DFT results

CaH4P2O8 (P-1) was studied in r2SCAN+U, scaled to measurement, where its energy of Mn²⁺'s emission from r2SCAN+U equals 2.08 eV.